Calculated properties

Formula; System; Method; Remark; Result
amorphous Si₃N₄ at surface coverages of 4.3 nm⁻² for NH₂ and 4.3 nm⁻² for NH; "band of the C-H stretch of CH3 bonded to N (the highest in wavenumber of 3 such; 2 modes per cell) at the reacting site after the step N-H* + Hf(NMe2)4 → N-Hf(NMe2)3* + HNMe2, lateral cell size 1.2 nm²"; DFT (PBEsol); "one small patch, and a learned potential made the glass; the product may have lower forms"; ⟨d⟩ of the stretching bonds 1.104 Å
In-Zn-O in the amorphous phase (In:Zn at. ratio 5:1); "In atom (neighbours O at 2.08, 2.09, 2.13 and 2.17 Å; H at 2.24 Å; nearest metal Zn at 3.12 Å; 2.11 Å from the defect) at an O vacancy with one H 2.3 Å away (charge 0; as H on metal; the missing O was bonded to 3 In; the metals nearest to the vacant site are In at 1.9 Å, In at 2.1 Å, In at 2.2 Å, In at 2.9 Å and In at 3.3 Å)"; HSE06 on r2SCAN geometries; "a learned potential made the glass; it may ionize in a larger cell; this form is never the stable one in HSE06"; "site-projected s spin magnetisation (PAW sphere) 0.041 electrons; p spin population ρ_p inside the atom's PAW sphere 0.036 electrons; d-orbital spin population in the atom's PAW sphere 0.010 electrons"
reaction Ru(dmbd)(CO)3* → Ru(CH3C(CH2)C(CH2)CH2)(CO)3* + H* on Ru(10-15) precovered with 1.2 dmbd per nm²; 1.69 nm² cell, dmbd: 2,3-dimethylbutadiene; harmonic transition-state theory on r2SCAN+rVV10//rev-vdW-DF2; "the same calculation in rev-vdW-DF2 missed its lab check on clean surfaces' barriers; an adsorbed state may be short-lived; may be too fast, as any rise to the separated fragments isn't counted"; "base-10 logarithm of the forward reaction rate constant in s⁻¹ at 200 °C 5.4; base-10 logarithm of the forward reaction rate constant in s⁻¹ at 300 °C 6.3; base-10 logarithm of the forward reaction rate constant in s⁻¹ at 400 °C 7.0"
α-cristobalite SiO₂ cut along the (101) plane and hydroxylated to 4.9 Q³ Si–OH groups per nm²; "etch step (*CH2)2(*O)SiF + HF(g) + H2O(g) → (*CH2)2SiF2 + *OH + H2O(g) (HF breaking the Si-O back bond, with H2O as the proton's relay; CH2 in place of two of the site's O neighbours), periodic slab with a lateral area of 1.63 nm²"; HSE06-D3(BJ)//r2SCAN+rVV10; "r2SCAN+rVV10 missed its lab check on barriers; a higher saddle may lie on the way; a lower path may exist; the saddle covers only a later part of the step"; "energy barrier from the adsorbed reactants to the transition state 2.48 eV; barrier height relative to the separated reactants 1.16 eV"